Formula; Symmetry; Method; Remark; Formation energy from the elements [eV atom⁻¹]
RbK₅P₂; P3m1, trigonal; DFT-PBEsol; -; -0.22
AlPS₃Se; P1, triclinic; DFT (LDA); doubtful: it includes the strain energy of another functional's geometry; -0.57
Sc₄Ga₃N₇; R3m, rhombohedral; vdW-DF3-opt2; doubtful: it includes the strain energy of another functional's geometry; -1.28
NbVPt₂; P4/mmm, tetragonal; RPA@r2SCAN; -; -0.65
NbZrGe₂As₂; P4mm, tetragonal; DFT-PBEsol; -; -0.68
Zr₄NiSn; I422, tetragonal; MACE-MPA-0 (machine-learned potential); -; -0.33
GePb₃C₃Sn; Cm, monoclinic; DFT-PBEsol; -; 1.14
V₃SnO₈; Immm, orthorhombic; DFT-r2SCAN; -; -2.39